First-principles data

orthorhombic magnesium gallium oxide [Pnma, no. 62] (+1.12% shear strain between [100] and [010]) was studied in PBEsol, where its CBM effective mass equals 0.26 m_e.

Within r2SCAN, tetragonal SrCaHf2O6 [I-42m, no. 121] is found to have a CBM effective mass of 0.79 m_e.

Within mBJ, Sr3Nb2O8 [R-3m] is found to have a CBM effective mass of 1.92 m_e.

monoclinic C28Cl14O6 [P21/c, no. 14] was studied in rVV10 (remark: doubtful), where its CBM effective mass equals 5.76 m_e.

Within PBEsol, monoclinic Li2MgSnS4 [Pc, no. 7] is found to have a CBM effective mass of 0.41 m_e.

monoclinic C8H6Se2 [P21/c, no. 14] was studied in GLLB-SC (remark: doubtful), where its CBM effective mass equals 2.79 m_e.

Within LDA, MgIn2Se2Te2 [C2] (-3.6% biaxial strain in the (001) plane) is found to have a CBM effective mass of 0.12 m_e.

triclinic HfZr2S5Te [P1, no. 1] (+1% biaxial strain in the (001) plane) was studied in optPBE-vdW (remark: doubtful), where its CBM effective mass equals 0.67 m_e.

monoclinic Sc2GeO5 [C2/c, no. 15] (+1% uniaxial strain along [010]) was studied in SG4, where its CBM effective mass equals 0.84 m_e.

rhombohedral CaSbS3 [R-3, no. 148] was studied in r2SCAN+D3(BJ), where its CBM effective mass equals 0.83 m_e.

trigonal MgZnMo2N4 [P-3m1, no. 164] (-3.6% uniaxial strain along [0001]) was studied in PBEsol, where its CBM effective mass equals 0.50 m_e.

Within r2SCAN+D3(BJ), triclinic C10H8Cl2F2N2Pt [P-1, no. 2] (at 0.5 GPa) is found to have a CBM effective mass of 2.13 m_e.

Within HISS, C10H6Ga2F4N4 [C2/m] (+3% uniaxial strain along [001], other dimensions held) is found to have a CBM effective mass of 3.19 m_e.

Within TM, orthorhombic Rb3NbSe2Te2 [Fmm2, no. 42] is found to have a CBM effective mass of 0.96 m_e.

tetragonal ordered AlAs0.8Sb0.2 [I-4, no. 82] (+2.25% uniaxial strain along [001], other dimensions held) was studied in vdW-DF2, where its CBM effective mass equals 0.06 m_e.

Within LDA, trigonal yttrium sesquiselenide [P-3m1, no. 164] is found to have a CBM effective mass of 0.37 m_e.

Experiment gives unstrained SiC (cubic, F-43m) an electron mass of 0.345 m_e (average mass at X valley). 3C-carborundum [F-43m, no. 216] (+2% biaxial strain in the (111) plane) was studied in PBEsol, where its CBM effective mass equals 0.29 m_e.

trigonal PbCdS2 [P3m1, no. 156] (at 0.5 GPa) was studied in PBEsol, where its CBM effective mass equals 0.39 m_e.

monoclinic SnWO5 [C2, no. 5] (+3% uniaxial strain along [010], other dimensions held) was studied in optPBE-vdW, where its CBM effective mass equals 1.45 m_e.

tetragonal MgCdZn2Se4 [I-42m, no. 121] was studied in LDA, where its CBM effective mass equals 0.10 m_e.

BaNiO2 [Cmcm] was studied in PBEsol (remark: doubtful), where its CBM effective mass equals 1.53 m_e.

Within r2SCAN, monoclinic Lu2AlNbO7 [Cm, no. 8] (-0.8% biaxial strain in the (001) plane) (remark: doubtful) is found to have a CBM effective mass of 2.72 m_e.

Within r2SCAN, cubic BaSrAgP [F-43m, no. 216] is found to have a CBM effective mass of 0.16 m_e.

Within r2SCAN, monoclinic Sn4H8N2S2 [C2/c, no. 15] (+2% biaxial strain in the (001) plane, other dimensions held) is found to have a CBM effective mass of 0.71 m_e.

C4H4S2 [P21] was studied in HLE17 (remark: doubtful), where its CBM effective mass equals 7.68 m_e.

Within r2SCAN+D4, triclinic C9H11ClN2O [P-1, no. 2] (at 1 GPa) (remark: doubtful) is found to have a CBM effective mass of 4.97 m_e.

Within mTASK, orthorhombic C2N2Se [Cmce, no. 64] is found to have a CBM effective mass of 1.31 m_e.

PbCd5S4Se2 [P3m1] was studied in r2SCAN, where its CBM effective mass equals 0.21 m_e.

Within rVV10, orthorhombic carbon disulphide [Cmce, no. 64] (at 4 GPa) (remark: doubtful) is found to have a CBM effective mass of 0.54 m_e.

rhombohedral Sr2TiPbO6 [R3, no. 146] (on the lattice of Sr2ZrPbO6) was studied in HLE17, where its CBM effective mass equals 0.53 m_e.

monoclinic C3H6O [P21/c, no. 14] (at 3 GPa) was studied in LDA, where its CBM effective mass equals 2.57 m_e.

C2F3N [Cmc21] (at 3 GPa) was studied in HSE06+D3, where its CBM effective mass equals 1.87 m_e.